DFT results

[diffusion Monte Carlo on cohesion (with LDA's fixed nodes, against r2SCAN)] Mg₃B₆C₈ [C222₁, No. 20]: DMC correction to E_coh = -0.08 eV/atom
[HSE06] Zr₃O₄NF [Amm2, No. 38]: calculated minimum direct energy gap = 3.36 eV
[r2SCAN+rVV10] KTlHg₂Te₄ [I4̄2m, No. 121], (001) surface plane: γ_surf = 0.02 J m⁻²
[r²SCAN] Na2CuSb [Cmcm], (100) surface: ionization potential (IP) = 2.54 eV
[r²SCAN] Ba₃YInSb₄ [P2₁/m, No. 11]: density = 5.40 g/cc, ΔE vs. competing phases = 73 meV atom⁻¹, atomization energy per atom = 3.65 eV/atom
[r²SCAN] CaRuO₅ [P2₁/c, No. 14]: E_f = -1.47 eV/atom
[r2SCAN+rVV10] MgHg₃O₄ [C2, No. 5]: volume per atom = 13.9 Å^3/atom
[r²SCAN] MgNb₃O₆ [P6₃22, No. 182]: density = 5.56 g/cc, ΔE vs. competing phases = 68 meV atom⁻¹, atomization energy per atom = 6.50 eV/atom, electronic DOS g(EF) = 0.33 per eV per atom